With r²SCAN+rVV10, we obtain for KMnP in P4/nmm a hole effective mass in the ab plane of 0.51 mₑ.
Calculations on ZnK4O3 in P-1 with DFT-r2SCAN yield an elastic constant C44 of 14.9 GPa, an elastic constant C55 of 17.6 GPa, an elastic constant C66 of 9.3 GPa, an elastic constant C14 of -1.1 GPa, an elastic constant C15 of 2.4 GPa and an elastic constant C16 of 0.2 GPa.